DFT results

1. GdIBrCl in Cmc21: r²SCAN+rVV10 computed least direct gap 2.37 eV
2. ZnSO4 in I-4: HSE06 hybrid DFT computed least direct gap 7.23 eV
3. lithium protactinium oxide LiPaO<sub>3</sub> in I4<sub>1</sub>/amd: HSE06 hybrid DFT computed least direct gap 4.37 eV
4. rubidium scandium telluride RbScTe<sub>2</sub> in R-3m: HSE06 hybrid DFT computed least direct gap 2.27 eV